Simulation summary

## reaction [Co(H3SiO4)(H2O)5]²⁺ ⇌ [Co(H3SiO4)(OH)(H2O)4]⁺ + H⁺ in aqueous solution, ligand, in any protonation state: silicate
ωB97M-V/SMD//B3LYP-D4 with 12 explicit outer waters results
remark: this method missed its lab check; the method's mean absolute error on like measurements is 1.6 log units
acidity constant pK_a at 25 °C: 4.9
ΔG°_rxn(25 °C): 28.0 kJ mol⁻¹

## H diffusion along the coincidence interface of Cu(111) with Ti(0001), matched at 4:3 surface cells, rotated by 30°, Ti strained by -0.6% and -0.6%
RPBE results
remark: the same calculation in r2SCAN missed its lab check; an idealized interface
relative stability of substitutional H (energy above the lowest-energy H state there): 0.79 eV

## amorphous mixed oxide of indium, gallium and zinc in the atomic proportions 1:3:6, O atom (neighbours Ga at 1.83 Å (which has 4 O), Ga at 2.00 Å (4 O), In at 2.22 Å (6 O); 5.35 Å from the defect) at an O vacancy holding one H (charge 0; as H on metal; the missing O was bonded to 1 Ga and 3 Zn; nearest metals Zn at 1.5 Å, Ga at 2.0 Å, Zn at 2.5 Å, Ga at 3.1 Å and Zn at 3.1 Å)
LAK on r2SCAN geometries results
remark: a learned potential made the glass; this form is never the stable one in HSE06
s-projected atomic spin population (PAW sphere): 0.004 electrons
p-projected spin density integrated over the atomic PAW sphere: 0.053 electrons

## clean m-HfO2(-111), C atom (bonded to 3 C and Pt) of intact adsorbed Pt(MeCp)Me3, 0.76 nm⁻² coverage
r2SCAN on r2SCAN+rVV10 geometries results
Bader effective charge of carbon in the ground state: -0.12 e
Bader charge on core-ionised C, counting the hole's positive charge: -1.20 e
Bader electron gain ΔN of the adsorbate in response to core ionization (overestimates the transferred charge): 0.10

## tetragonal tantalum monoarsenide (TaAs) (I41md), free-standing [110] nanowire (d = 1.62 nm), 58 atoms per unit cell, composition Ta29As29
r²SCAN results
remark: partly reconstructed from the ideal cut; a lower structure may have been missed
mean bond-length relaxation (d_relaxed − d_ideal)/d_ideal from the ideal cut: 3.8 %
greatest width of the nanowire between atomic centres: 16.5 angstrom

## amorphous mixed oxide of indium, gallium and zinc in the atomic proportions 1:2:1, O atom (bonded to 1 In, 1 Ga and 1 Zn; 2.95 Å from the defect) at interstitial H (charge -1; as a hydroxyl; nearest metals Zn at 2.5 Å, Ga at 2.5 Å, Ga at 2.6 Å, Zn at 2.9 Å and Ga at 3.1 Å)
r²SCAN results
remark: not checked against measurements; a learned potential made the glass; it may ionize in a larger cell; metals trap two of the electrons, and in HSE06 such forms are almost never as stable as charge +1; includes a lasting rearrangement of the glass; without the cell's charged background, about 0.2 eV higher per unit of positive charge; with the core hole its sign may differ
O 1s binding energy shift without final-state effects, relative to the O average in the defect-free film: -0.41 eV
change in the atom's initial-state O 1s binding energy on introducing the defect: -0.20 eV

## O/Ru(0001) at θ = 1/4 ML, hcp hollow sites, (2×2), band of the skeletal bend at CH bonded to two C and Ru (mixed with the antisymmetric Ru-C stretch of CH bonded to two C and Ru; 4 modes per cell) at the reacting site after the step RuCp2 → Ru(C5H5)* + C5H5*, 1.0 nm² surface cell
r2SCAN+rVV10 results
remark: not checked against measurements; the product may have lower forms
absolute IR intensity A per cell (E-field perpendicular to the surface): 0.2 km/mol

## substitutional Cu at the Ti site 0.4 Å below the Si/Ti-terminated TiSi(210) surface, a > c > b
rev-vdW-DF2 results
signed vertical distance of Cu above the clean slab's top atoms: -0.57 angstrom
displacement Δr of Cu from its nominal lattice site: 0.27 angstrom
Cu–Si NN distance: 2.39 angstrom
Cu–Ti NN distance: 2.90 angstrom
Cu Bader charge: -0.12 e
maximum host-atom displacement: 0.11 angstrom